Q: What does r2SCAN+rVV10 give for a free-standing (101) film of 8 cation layers cut from polar orthorhombic (Pca21) Hf0.5Zr0.5O2 (polar axis c, Hf and Zr in alternate planes, with 1 × (O replaced by NH) on each face per 37 Å² cell) (remark: not checked against measurements; includes the effect of the field from its faces' net charge; the bare film is only metastable; it may have no barrier to the lower form; only metastable)?
A: The energy change from the bare film (per O replaced by NH, taking up NH3 and giving off H2O, negative if favorable) is 0.977 eV.

Q: What does LDA on r2SCAN+rVV10 geometries give for a slab model of the orthorhombic Pca21 HfO2 (010) surface (free-standing, 6 cation layers) (polar axis along c, 2 HF adsorbed on each surface per 26 Å² cell) (remark: not checked against measurements; the bare film is only metastable)?
A: The energy change from the bare film (per HF taken up, negative if favorable) is -2.635 eV.